DFT results

| Formula | Case | Functional | Remark | Result |
|---|---|---|---|---|
| α-cristobalite SiO2(101) with 4.9 single silanols per nm² | band of the symmetric C-H stretch of CH3 bonded to N (6 modes per cell) at the reacting site before the step O-Mo(NMe2)3* → O-MoH(NMe2)2* + MeN=CH2 (earlier: Mo(NMe2)4 binds at O-H and loses NMe2 as HNMe2), 1.6 nm² cell | r2SCAN+rVV10 | such values missed their lab check in r2SCAN+rVV10 | harmonic wavenumber of the band's lowest mode 2950 cm-1; harmonic wavenumber of the band's highest mode 2968 cm-1 |
| amorphous HfO2 with 6.7 F atoms/nm² | As atom (bonded to 3 H, and to Hf of the surface) of intact adsorbed AsH3, adsorption density 0.84 nm⁻² | PBEsol ΔSCF on r2SCAN+rVV10 geometries | not checked against measurements; one small patch, and a learned potential made the glass; the surface is metastable, as it has a lower form; a bond of the surface opens | core-level As 3d5/2 binding-energy shift (relative to As bonded to 3 H in gaseous AsH3) 0.04 eV |